formula & symmetry & theory & mean distance from N to its 5 nearest neighbours [Å] & mean distance from C to its 5 nearest neighbours [Å] \\
\hline
Ta3Nb3C2N4 & C2 & PBE & 2.166 & 2.166 \\